Computed values

crystal	symmetry	case	functional	remark	result	measured
hexagonal cadmium selenide (11-20) grown on trigonal tellurium(10-10)	-	-	r2SCAN+rVV10 with HSE06 band edges	-	valence-band edge of the film above that of the substrate -1.28 eV; conduction-band edge of the film above that of the substrate -0.238 eV	-
interface of β-(AlxGa1−x)2O3 (x = 0.125) with β-(AlxGa1−x)2O3 (x = 0.625) on β-AlIn0.25Ga0.75O3(−201)	-	-	a dielectric-dependent hybrid + SOC	-	conduction-band edge of the second layer above that of the first layer 0.870 eV; calculated Eg(first layer) 5.29 eV; calculated Eg(second layer) 6.42 eV	-
delafossite PtCoO2(0001)/cubic lithium telluride (111)	-	-	r2SCAN+rVV10	this method failed a lab check: work of separation	ideal work of separation 1.97 J/m^2	-
orthorhombic K2PtS2(011) grown on trigonal titanium disulfide (0001)	-	-	r2SCAN+rVV10 with HSE06 band edges	-	valence-band edge of the film above that of the substrate -0.239 eV; conduction-band edge of the film above that of the substrate 1.55 eV	-
ML germanium monosulfide on a titanium disulfide electrode	-	-	r2SCAN+rVV10 with HSE06 band edges	this method failed a lab check: a barrier's change between two contacts, against spectra	n-type Schottky barrier height 2.15 eV; p-type Schottky barrier height 0.249 eV	-
interface of germanium with silicon on Si0.375Ge0.625(001)	-	-	HSE06 + SOC	-	conduction-band edge of the second layer above that of the first layer -0.702 eV; valence-band edge of the first layer above that of the second layer 0.719 eV; calculated Eg(first layer) 0.695 eV; calculated Eg(second layer) 0.711 eV	the interface of Si with Ge: conduction band offset 0.24 eV (in size, 298 K, n-Ge on p-Si heterojunction, capacitance-voltage), valence band offset 0.74 eV (Ge's edge is the higher, (100) face, pseudomorphic, strained Ge on Si substrate; derived using calculated deformation potentials, core-level photoemission)
hexagonal Hf6PtSb2 (hafnium platinum antimonide)	#189	(21-30)-oriented surface	DFT (r2SCAN)	-	surface formation energy 1.83 J/m^2	-
Pm-3m YbHg(110) on Pnnm RuSb2(110)	-	-	r2SCAN+rVV10	this method failed a lab check: work of separation	ideal work of separation 1.64 J/m^2	-
tetragonal Na2Fe2GeO6	#78	-	r2SCAN+U	-	ΔEf -1.82 eV per atom	-
I4/mmm In(101) on Immm RbO(011)	-	-	r2SCAN+rVV10	-	shortest nearest-neighbour distance across the interface 3.74 Å; interface dipole barrier 2.20 eV	-
fcc copper(100)/cubic zirconium dodecaboride (100), coincidence cell 4	-	-	r2SCAN+rVV10	-	ideal work of separation 2.91 J/m^2; shortest nearest-neighbour distance across the interface 2.17 Å; work function difference (film minus the substrate) 0.659 eV	-
Mg3Sr/a-HfO2 gate stack	-	-	DFT (r2SCAN)	a learned potential made the glass; this method failed a lab check: effective work function on HfO₂	effective work function (EWF) 3.29 eV	-
cubic titanium nitride (100)/rhombohedral sodium azide (11-20)	-	-	r2SCAN+rVV10	this method failed a lab check: work of separation	ideal work of separation 0.568 J/m^2	-
hexagonal PtSb(10-11)/monoclinic yttrium orthosilicate (10-1)	-	-	r2SCAN+rVV10	this method failed a lab check: work of separation	ideal work of separation 0.748 J/m^2	-
hexagonal molybdenum phosphide (10-11)/orthorhombic AlGaN2(010) [wurtzite (10-10)], coincidence cell 2	-	-	r2SCAN+rVV10	this method failed a lab check: work of separation	ideal work of separation 2.00 J/m^2	-
film of Y3Ge5 on AlGaAs2(001)	-	-	r2SCAN with HSE06 band edges	this method failed a lab check: a barrier's change between two contacts on one III–V crystal; this method failed a lab check: a barrier's change between two nitrides or other such compounds on Si or Ge	n-type Schottky barrier height 0.543 eV; p-type Schottky barrier height 1.20 eV	-